DFT results

When Mo<sub>2</sub>Pd in C2/m is calculated with DFT (r2SCAN), the bulk modulus is 241 GPa.
We ran r2SCAN+rVV10 on BaHfN<sub>2</sub> in P2<sub>1</sub>/c and found that its magnetic moment is 0.0 μB/atom.
We ran r2SCAN+rVV10 on CsCl-type BaTe and found that its bulk modulus is 37 GPa. When it is measured, the bulk modulus is 27.5 GPa (8-coordinate, high-pressure phase).
When LaBiO3 in C2/m is calculated with r2SCAN+U, the shear modulus is 29 GPa and the Young's modulus is 72 GPa.